Within r²SCAN+rVV10//rev-vdW-DF2, C2H6(ads) → 2 CH3(ads) on RuAl(110) with Al/Ru termination (remark: the same calculation in rev-vdW-DF2 missed its lab check; only an estimate, as no saddle converged; the slab's lower magnetic state isn't used) is found to have an activation energy from the adsorbed reactant of 2.23 eV and an apparent activation energy relative to the gas-phase reactant of 1.78 eV.
the reaction Ir(C2H4)2(Cp)* → Ir(C2H4)2* + (Cp)* on Ir(100) was studied in rev-vdW-DF2 (remark: this method missed its lab check; DFT didn't follow the whole path), where its activation energy from the adsorbed reactant equals 0.20 eV and its apparent activation energy relative to the gas-phase reactant equals -1.40 eV.
Within RPBE//rev-vdW-DF2, the reaction Si3H8* → SiH3SiHSiH3* + H* on Si-terminated TaSi2(10-12) precovered with 7.9 CH3O per nm² (surface cell area 1.53 nm²) (remark: the surface itself rearranges; the layer rearranges into a lower form than its reference; an adsorbed state may be short-lived; it may split as it lands; the layer has a lower arrangement that the search missed; counts from the reactant's rearranged layer; the top may be too high, as its layer is in a higher form than the reactant's; the search may have missed a lower arrangement of the layer; may include a further rebuilding of the surface; getting through the layer probably has a higher barrier; only an estimate, as no saddle converged; further bonds break past the saddle; the reactant is unbound in this method, so this means little) is found to have an activation energy from the adsorbed reactant of 2.66 eV.
Within optB88-vdW//rev-vdW-DF2, the reaction Mo((CH3)3CN)2(N(CH3)2)2* → Mo((CH3)3CN)2(N(CH3)2)* + N(CH3)2* on Si-terminated tetragonal MoSi2(112) precovered with 4.8 H per nm² (surface cell area 1.65 nm²) (remark: the same calculation in rev-vdW-DF2 missed its lab check on clean surfaces' barriers) is found to have an activation energy from the adsorbed reactant of 0.30 eV, an apparent activation energy relative to the gas-phase reactant of -2.68 eV and an ETS(covered) − ETS(clean), both relative to the gas phase of 0.27 eV.
Within rev-vdW-DF2, the reaction MoO2Br2* → MoOBr2* + O* on Mo(321) precovered with 7.2 CH3 per nm² (1.11 nm² cell) (remark: this method missed its lab check on clean surfaces' barriers; the layer rearranges into a higher form than its reference, and a lower one may exist; the barrier may be too high, as the path starts above the reactants' lowest state; the search may have missed a lower arrangement of the layer) is found to have an activation energy from the adsorbed reactant of 0.90 eV.
Within optB88-vdW//rev-vdW-DF2, the reaction SiH3CH3* → CH3* + SiH3* on Si-terminated IrSi(011) (axes b < a < c) precovered with 4.4 PF3 per nm² (surface cell area 1.57 nm²) (remark: the same calculation in rev-vdW-DF2 missed its lab check on clean surfaces' barriers) is found to have an activation energy from the adsorbed reactant of 1.95 eV, an apparent activation energy relative to the gas-phase reactant of 1.56 eV and an ETS(covered) − ETS(clean), both relative to the gas phase of 0.36 eV.
the reaction SiHBr* → SiH* + Br* on Si-terminated HfSi(210) (axes b < c < a) was studied in r²SCAN+rVV10//rev-vdW-DF2 (remark: the same calculation in rev-vdW-DF2 missed its lab check), where its activation energy from the adsorbed reactant equals 0.05 eV.
Within RPBE//rev-vdW-DF2, the reaction Ti(N(CH3)2)3(Cp)* → Ti(N(CH3)2)2(Cp)* + N(CH3)2* on Si-terminated C54-TiSi2(111) precovered with 8.8 Cl per nm² (1.82 nm² cell) (remark: the surface itself rearranges; the layer rearranges into a lower form than its reference; an adsorbed state may be short-lived; counts from the reactant's rearranged layer; the top may be too high, as its layer is in a higher form than the reactant's; may include a further rebuilding of the surface; the reactant is unbound in this method, so this means little) is found to have an activation energy from the adsorbed reactant of 2.51 eV.
Within r²SCAN+rVV10//rev-vdW-DF2, SiClI3* → SiI3* + Cl* on Co/Si-terminated CoSi2(110) (remark: the same calculation in rev-vdW-DF2 missed its lab check; a lower path, on which other bonds change too, may exist) is found to have an activation energy from the adsorbed reactant of 0.73 eV and an apparent activation energy relative to the gas-phase reactant of -0.51 eV.
AlI3* → AlI2* + I* on Cl-precovered, Al-terminated Al3Ta(110) (8.6 Cl/nm²) (surface cell area 1.4 nm²) was studied in optB88-vdW//rev-vdW-DF2 (remark: the same calculation in rev-vdW-DF2 missed its lab check on clean surfaces' barriers; the surface itself rearranges; the layer rearranges into a lower form than its reference; the layer has a lower arrangement that the search missed; counts from the reactant's rearranged layer; may include a further rebuilding of the surface), where its activation energy from the adsorbed reactant equals 1.28 eV.
the reaction Al(N(CH3)2)3* → Al(N(CH3)2)2* + N(CH3)2* on Al/Sc-terminated Al3Sc(111) precovered with 2.5 (Cp) per nm² (surface cell area 2.03 nm²) was studied in r²SCAN+rVV10//rev-vdW-DF2 (remark: the same calculation in rev-vdW-DF2 missed its lab check on clean surfaces' barriers; the surface itself rearranges), where its activation energy from the adsorbed reactant equals 0.86 eV, its apparent activation energy relative to the gas-phase reactant equals -0.32 eV and its ETS(covered) − ETS(clean), both relative to the gas phase equals 1.30 eV.
the formation of SiH2I* and I* from SiH2I2* on the Co/Si-terminated CoSi(100) slab with Co preadsorbed at an areal density of 20.5 nm⁻² (surface cell area 1.17 nm²) was studied in r²SCAN+rVV10//rev-vdW-DF2 (remark: the same calculation in rev-vdW-DF2 missed its lab check on clean surfaces' barriers; the energy of spin polarization is rev-vdW-DF2's; an adsorbed state may be short-lived; it may split as it lands; the slab's lower magnetic state isn't used; further bonds break past the saddle), where its activation energy from the adsorbed reactant equals 0.09 eV.
Within optB88-vdW//rev-vdW-DF2, the reaction SiIN(C(CH3)(NCH(CH3)2))(CH(CH3)2)* → iPr-amd* + SiI* on Ni/Si-terminated NiSi(010) (axes b < a < c) (iPr-amd: N,N'-diisopropylacetamidinate) (remark: the same calculation in rev-vdW-DF2 missed its lab check; the surface itself rearranges; only an estimate, as no saddle converged) is found to have an activation energy from the adsorbed reactant of 0.24 eV.
surface decomposition of MoI4* to MoI3* + I* on the Si termination of Mo5Si3(110) was studied in RPBE//rev-vdW-DF2 (remark: it probably has a faster way to split; only an estimate, as no saddle converged), where its activation energy from the adsorbed reactant equals 0.61 eV and its apparent activation energy relative to the gas-phase reactant equals -1.12 eV.
Within optB88-vdW//rev-vdW-DF2, the reaction Al(CH3CH(CH2)CH3)(acac)* → Al(acac)* + CH3CH(CH2)CH3* on Al-terminated Ni2Al3(10-11) (acac: acetylacetonate) (remark: the same calculation in rev-vdW-DF2 missed its lab check) is found to have an activation energy from the adsorbed reactant of 1.30 eV.
Within RPBE//rev-vdW-DF2, CH3N(ads) → CH3(ads) + N(ads) on Al/Cu-terminated η2-CuAl(001) in the b < c < a axis setting is found to have an activation energy from the adsorbed reactant of 1.96 eV.
the reaction N2H4* → 2 NH2* on Ru(0001) precovered with 1.3 chd per nm² (1.59 nm² cell, chd: 1,3-cyclohexadiene) was studied in r²SCAN+rVV10//rev-vdW-DF2 (remark: the same calculation in rev-vdW-DF2 missed its lab check on clean surfaces' barriers; the search may have missed a lower arrangement of the layer), where its activation energy from the adsorbed reactant equals 0.53 eV and its transition-state energy relative to the separately adsorbed products equals 2.41 eV.
the dissociation of adsorbed BF into adsorbed B and F on Pt(111) was studied in RPBE//rev-vdW-DF2, where its activation energy from the adsorbed reactant equals 3.20 eV.
the reaction TaHCp2(NH)* → TaCp2(NH)* + H* on N-terminated ε-TaN(10-11) was studied in r²SCAN+rVV10//rev-vdW-DF2 (remark: the same calculation in rev-vdW-DF2 missed its lab check), where its activation energy from the adsorbed reactant equals 0.16 eV.
the reaction SiH2F2* → SiH2F* + F* on Si-terminated ZrSi2(021) (axes c < a < b) was studied in optB88-vdW//rev-vdW-DF2 (remark: the same calculation in rev-vdW-DF2 missed its lab check; DFT didn't follow the whole path), where its activation energy from the adsorbed reactant equals 0.36 eV and its apparent activation energy relative to the gas-phase reactant equals 0.00 eV.
Within optB88-vdW//rev-vdW-DF2, the reaction Sc(Me-amd)3* → Sc(Me-amd)2* + Me-amd* on Sc/Si-terminated ScSi(010) (axes c < a < b) (Me-amd: N,N'-dimethylacetamidinate) (remark: the same calculation in rev-vdW-DF2 missed its lab check; DFT didn't follow the whole path) is found to have an activation energy from the adsorbed reactant of 0.85 eV and an apparent activation energy relative to the gas-phase reactant of -3.46 eV.
Within r²SCAN+rVV10//rev-vdW-DF2, CH3CH* → CH2CH* + H* on Si/Ti-terminated Ti5Si3(0001) (remark: the same calculation in rev-vdW-DF2 missed its lab check; run without spin, with rev-vdW-DF2's change with spin added; the program warned about an electronic state) is found to have an activation energy from the adsorbed reactant of 0.89 eV.
the reaction Ni(CH2CHCH2)(Cp)* → Ni(CH2CHCH)(Cp)* + H* on Ni-terminated δ-Ni2Si(100) (axes b < a < c) precovered with 13.4 Si per nm² (surface cell area 1.05 nm²) was studied in rev-vdW-DF2 (remark: this method missed its lab check on clean surfaces' barriers; the surface itself rearranges), where its activation energy from the adsorbed reactant equals 1.60 eV and its apparent activation energy relative to the gas-phase reactant equals -0.67 eV.
Within optB88-vdW//rev-vdW-DF2, the reaction N2H4* → 2 NH2* on Rh(111) precovered with 2.5 Me-amd per nm² (1.57 nm² cell, Me-amd: N,N'-dimethylacetamidinate) (remark: the same calculation in rev-vdW-DF2 missed its lab check on clean surfaces' barriers) is found to have an activation energy from the adsorbed reactant of 0.55 eV and a transition-state energy relative to the separately adsorbed products of 1.83 eV.